Computed values

According to DFT-r2SCAN, a C15 TmIr$_2$(211) slab has an electron work function of 4.15 eV.

At the r2SCAN+rVV10 level, Nb5In2 (space group C2/m) shows a shear modulus μ of 56 GPa and an elastic modulus (E) of 151 GPa.

At the DFT-r2SCAN level, a (001) slab of monoclinic Ca$_3$Mg$_7$Pt$_4$ intermetallic (space group C2/m, #12) shows an electron work function of 3.40 eV.

According to r2SCAN+U+rVV10, a (110) slab of monoclinic lanthanum platinum oxide (La$_4$PtO$_8$) (space group C2/m, #12) has a surface formation energy of 0.86 J/m2.

According to DFT-r2SCAN, NdNi4In (space group F-43m) has a mass per unit volume of 9.23 g/cc, a decomposition energy (negative if stable) of 18 meV atom⁻¹ and an electronic DOS g(E$_F$) of 0.61 per eV per atom.

According to r2SCAN+rVV10, rhombohedral antimony triazide (Sb(N$_3$)$_3$) (space group R-3, #148) has a cell volume per atom of 14.0 A^3/atom.

According to r2SCAN+rVV10, the (211) surface of Ga4GeSb2Se (space group I-42m) has a surface formation energy of 0.76 J/m2.

According to DFT-r2SCAN, cubic lanthanum arsenide (La$_4$As$_3$) (space group I-43d, #220) has a compression modulus of 65 GPa.

At the DFT-r2SCAN level, tetragonal hafnium telluride (Hf$_3$Te) (space group P4/nmm, #129) shows a mass per unit volume of 11.23 g/cc, a decomposition energy (negative if stable) of 57 meV atom⁻¹, an energy of cohesion of 5.72 eV/atom and an electronic DOS g(E$_F$) of 0.86 per eV per atom.

According to r2SCAN+rVV10, the (10-12) surface of Sc4GeN3 (space group P63/mmc) has an electron work function of 3.15 eV.

At the DFT-r2SCAN level, cubic Th$_4$GeAs$_3$ (space group Pm-3m, #221) shows a formation enthalpy of -1.45 eV/atom.

According to r2SCAN+U, delafossite cuprous ferrite (space group R-3m, #166) has a formation enthalpy of -1.27 eV/atom. Experimentally, CuFeO2 (R-3m) has a formation enthalpy of -512.9 kJ/mol (298 K).

At the r2SCAN+rVV10 level, the (21-30) surface of LuPt2Cu3 (space group P6/mmm) shows a surface formation energy of 2.01 J/m2.

According to DFT-r2SCAN, rhombohedral Sc$_4$Pd$_3$In intermetallic (space group R-3m, #166) has a formation enthalpy of -0.80 eV/atom.

According to DFT-r2SCAN, a (10-10) slab of hexagonal yttrium indium nitride (Y$_3$InN$_2$) (space group P6$_3$/mmc, #194) has a surface formation energy of 1.08 J/m2.

At the DFT-r2SCAN level, the (100) surface of Ag2ZnGa (space group Pmm2) shows an electron work function of 4.18 eV.

According to DFT-r2SCAN, a (001) slab of triclinic strontium diselenite (SrSe$_2$O$_5$) (space group P-1, #2) has an ionization energy of 6.90 eV.

At the DFT-r2SCAN level, the (0001) surface of In15SnO24 (space group R-3) shows an electron work function of 4.18 eV.

At the a search for hops corrected in HSE06 (with a learned potential, which alone relaxed some or all structures) level, rhombohedral sodium thallium oxide (NaTlO$_2$) (space group R-3m, #166) (ion: Cu, by: interstitial, directions: 1) shows a HSE06 migration barrier of interstitial Cu along the lowest-energy path of 0.24 eV.

At the DFT-r2SCAN level, a (111) slab of tetragonal TiNiRh$_2$ intermetallic (space group P4/mmm, #123) shows a surface formation energy of 2.35 J/m2.

According to the study of adsorption in HSE06 (starting from r2SCAN+rVV10's structures), a (010) slab of monoclinic silver zinc indium telluride (AgZnInTe$_3$) (space group Cm, #8) has an E$_{ads}$ of CO (HSE06) of -0.17 eV.

According to the study of a defect (r2SCAN+rVV10, against HSE06's band edges), the point defect Zn$_{\mathrm{i}}$ in orthorhombic barium gallium antimonide (BaGa$_2$Sb$_2$) (space group Pnma, #62) has an energy of formation of the defect with the Fermi energy at the gap centre, in the growth limit that favours it of 1.40 eV and an interstitial formation energy at mid-gap (elemental reference) of 1.35 eV.

At the DFT-r2SCAN level, tetragonal thorium gallium germanide (ThGaGe) (space group I4$_1$md, #109) (ISPIN = 1) shows a shear modulus μ of 35.5 GPa and an elastic modulus (E) of 93.7 GPa.

According to r2SCAN+rVV10, a (111) slab of triclinic mercury cadmium technetium telluride (Hg$_3$Cd$_8$TcTe$_{12}$) (space group P1, #1) has a surface formation energy of 0.41 J/m2.